| formula | space group | functional | remark | mixing enthalpy with respect to R-3m MgCN$_2$ and R-3m CaCN$_2$ [meV per atom] |
|---|---|---|---|---|
| Ca$_3$MgC$_4$N$_8$ | R-3m, No. 166 | HSE | doubtful: it includes the strain energy of another functional's geometry | 22.65 |